Computed values

Compound; Space group; Case; Theory; Remark; Result
ZnHgCd2Te4; Pm; -; HISS; -; CBM effective mass 0.10 m_0
Mg2Ta2O7; C2/m; -; r2SCAN meta-GGA; -; "lowest Γ-point phonon frequency excluding acoustic modes (imaginary reported as negative) 27.19 cm^-1; average high-frequency dielectric constant 3.316; polarization-averaged long-wavelength refractive index 1.821"
NbTaO2I6; Cm; -; r2SCAN+D3(BJ)-ATM; doubtful: it includes the strain energy of another functional's geometry; alloy formation enthalpy from the C2/m parent compounds NbOI3 and TaOI3 -0.124 meV atom⁻¹
TiNiSi; C2/m; -; HSE03; -; calculated bandgap 0.00 eV
CsKSbH; P3m1; -; r2SCAN meta-GGA; doubtful; direction-averaged hole mass m_h (harmonic mean) 1.695 m_0
GaAlZn2La2; Cm; -; HSE06 hybrid DFT; -; cell volume per atom 23.0 Å^3/atom
Al3Ni2Nb; P4/mmm; -; DFT (PBEsol); -; cell volume per atom 13.2 Å^3/atom
Hf2GeN; P6_3/mmc; -; HSE06 hybrid DFT; -; cell volume per atom 15.2 Å^3/atom
BaSrPtZn; R3m; -; DFT-LDA; doubtful; average Fermi velocity 3.605 10⁵ m/s
AlZr2N; R-3m; -; MS-B86bl; -; ΔE_f -1.04 eV atom⁻¹
ZnCN2; I-42d; -1.5% uniaxial strain along [110]; PET-OMAD-S+D3(BJ) (machine-learned potential); -; "strain energy E_s 0.443 meV atom⁻¹; uniaxial normal stress (compression negative) -0.733 GPa"
BiLa2O2; I4/mmm; -; PET-OMAD-S (machine-learned potential); -; lowest Γ-point phonon frequency excluding acoustic modes (imaginary reported as negative) 41.20 cm^-1